Ti5GeSi2 [I4/mcm, no. 140], (102) surface; r²SCAN; surface energy 2.0 J/m²
TiNdLiO4 [P4/nmm, no. 129], (103) surface; r²SCAN; surface energy 1.0 J/m²
W8ScBa7O32 [I-4, no. 82], (100) surface; r²SCAN; surface energy 0.8 J/m²
Mn2Sc [Cmcm, no. 63], (112) surface; r²SCAN; surface energy 1.7 J/m²
beta-TiBa2O4, (10-1) surface; r²SCAN; surface energy 0.7 J/m²
Zr4O5N2 [I4cm, no. 108], (110) surface; r²SCAN; surface energy 1.6 J/m²
TaZr3N2 [Cmcm, no. 63], (332) surface; r²SCAN; surface energy 2.5 J/m²
InAu3Ca3 [Pnma, no. 62], (201) surface; r²SCAN; surface energy 0.8 J/m²
Pb2TlSe3 [Immm, no. 71], (010) surface; r²SCAN+rVV10; surface energy 0.4 J/m²
monoclinic wolframite NbScO4, (11-1) surface; r²SCAN; surface energy 1.1 J/m²
Er2GaAl3 [R-3m], (11-20) surface; r²SCAN; surface energy 1.5 J/m²
Zr3Y2Ge4 [Pnma, no. 62], (101) surface; LDA; surface energy 1.7 J/m²